{"compound": "O4SiSn", "space_group": "No. 82", "system": "-1.2% uniaxial strain parallel to [100]", "method": "LDA", "mean atomic volume [A^3/atom]": 16}
{"compound": "MoNi", "space_group": "No. 51", "method": "GGA-PBEsol", "remark": "without LO-TO splitting", "highest Γ-point phonon frequency [cm^-1]": 257}
{"compound": "MgSnHg2S4", "space_group": "I-42m", "method": "GGA-PBEsol", "hole eff. mass (directional harmonic avg.) [m_e]": 0.686}
{"compound": "GePdPtSi", "space_group": "No. 26", "system": "lattice fixed to that of CoPtGeSi", "method": "r²SCAN", "bulk resistivity at room temperature [μΩ-cm]": 14}
{"compound": "Sr2HgO2Br2", "space_group": "C2/m", "method": "MACE-MPA-0 (machine-learned potential)", "Hill-averaged shear modulus G_H [GPa]": 9.97, "VRH Young's modulus [GPa]": 27.50, "Poisson's ratio (Voigt–Reuss–Hill average)": 0.380, "polycrystalline longitudinal elastic wave velocity v_l [km/s]": 3.054, "S-wave velocity of the polycrystalline material [km/s]": 1.345, "elastic Debye temperature θ_D [K]": 155.8}
{"compound": "Ga2MgSeTe3", "space_group": "No. 1", "method": "r²SCAN", "formation energy from the elements [eV per atom]": -0.7}
{"compound": "HfMg4O8Sn", "space_group": "No. 216", "method": "BLYP", "computed E_g^dir [eV]": 2.425}
{"compound": "Ag2YZr", "space_group": "No. 38", "method": "HSE", "formation energy from the elements [eV per atom]": 0.0}
{"compound": "antimony pentaselenide", "space_group": "No. 15", "method": "r²SCAN", "formation energy from the elements [eV per atom]": 0.0}
{"compound": "CoFeGe2Sc", "space_group": "No. 119", "system": "biaxial ε_∥ = -2.25%, (001) plane", "method": "r²SCAN", "density of states within about 0.2 eV of the Fermi energy [states/eV per atom]": 0.623, "strain energy per atom [meV atom⁻¹]": 12.36, "⟨σ_∥⟩ (tension positive) [GPa]": -5.873}
{"compound": "Nb2P5Ta", "space_group": "No. 36", "method": "r²SCAN", "mean atomic volume [A^3/atom]": 18}
{"compound": "Br12CsPb4Rb3", "space_group": "No. 6", "method": "MACE-MPA-0 (machine-learned potential)", "formation energy from the elements [eV per atom]": -1.5}
{"compound": "Cd2Hg2ZnSe5", "space_group": "Imm2", "method": "Stillinger-Weber (force field)", "Hill-averaged shear modulus G_H [GPa]": 24.72, "VRH Young's modulus [GPa]": 64.50, "Poisson's ratio (Voigt–Reuss–Hill average)": 0.304, "polycrystalline longitudinal elastic wave velocity v_l [km/s]": 3.614, "S-wave velocity of the polycrystalline material [km/s]": 1.917, "elastic Debye temperature θ_D [K]": 213.1}
{"compound": "Be4TiZr", "space_group": "No. 71", "method": "SOGGA", "density of states within about 0.2 eV of the Fermi energy [states/eV per atom]": 0.544}
{"compound": "CdLi2SSeSiTe2", "space_group": "No. 8", "method": "GGA-PBEsol", "computed band-gap energy [eV]": 0.8}
{"compound": "Ta3ZrW2", "space_group": "P4/mmm", "system": "on the lattice of Ta3NbW2", "method": "HSE", "remark": "without LO-TO splitting", "highest Γ-point phonon frequency [cm^-1]": 206}
{"compound": "S8TaV2W", "space_group": "No. 25", "method": "r2SCAN+D3(BJ)", "magnetization M [μB/atom]": 0.2}
{"compound": "S2TaTe2W", "space_group": "No. 156", "method": "r2SCAN+rVV10", "density of states within about 0.2 eV of the Fermi energy [states/eV per atom]": 0.535}
{"compound": "Mg2HgPb", "space_group": "Fm-3m", "method": "r²SCAN", "lowest optical phonon frequency at Γ (imaginary shown as negative) [cm^-1]": 56.01}
{"compound": "lanthanum digermanide", "space_group": "No. 141", "system": "lattice fixed to that of LaSi2", "method": "HSE", "lowest optical phonon frequency at Γ (imaginary shown as negative) [cm^-1]": 67.10}
{"compound": "BeMg3N6P2", "space_group": "No. 1", "method": "PET-OMAD-S (machine-learned potential)", "bulk modulus [GPa]": 169}
{"compound": "BaLi2Se2", "space_group": "No. 164", "method": "r²SCAN", "computed band-gap energy [eV]": 3.0}
{"compound": "N9Sb", "space_group": "No. 148", "system": "pressure: 6 GPa", "method": "PET-OMat-S+D3(BJ) (machine-learned potential)", "mean atomic volume [A^3/atom]": 12}
{"compound": "GaMg2SrZn", "space_group": "No. 107", "method": "PET-OMAD-S (machine-learned potential)", "stiffness matrix element C44 [GPa]": 27.31, "Poisson's ratio (Voigt–Reuss–Hill average)": 0.315}